Calculated properties

- V_O–H complex near the a-HfO2/a-InGa3Zn2O8 interface, 2.5 Å deep in a-InGa3Zn2O8, measured from interface 1: DFT-HSE06 (remark: one site in one model; includes a wider rearrangement of the stack; a lower structure may be missing; the passivant doesn't stay bonded at the defect; not checked against measurements) Eb (positive if bound) vs. interstitial H 4.9 Å into amorphous InGa3Zn2O8, EF at the valence band maximum of amorphous InGa3Zn2O8 0.16 eV, Eb (positive if bound) vs. interstitial H 4.9 Å into amorphous InGa3Zn2O8, EF at mid-gap of amorphous InGa3Zn2O8 0.16 eV